Computed values

Crystal & System & Method & Remark & Initial-state O 1s core-level binding energy shift relative to the O average in the defect-free film [eV] & Initial-state contribution to the O 1s binding energy shift, referenced to the same atom with no defect present [eV] \\
\hline
amorphous InGaZnO$_{4}$ cooled from the melt at 3 K/ps & O atom (bonded to 2 In, 1 Ga and 1 Zn; 3.48 Å from the defect) at an O vacancy holding one H (charge +1; as H on metal; the missing O was bonded to 2 Ga and 1 Zn; nearest metals Ga at 1.8 Å, Ga at 2.0 Å, Zn at 2.7 Å, Zn at 2.9 Å and Zn at 3.2 Å) & DFT-r2SCAN & not checked against measurements; a learned potential made the glass; without the cell's charged background, about 0.2 eV higher per unit of positive charge; with the core hole its sign may differ & 0.34 & -0.14 \\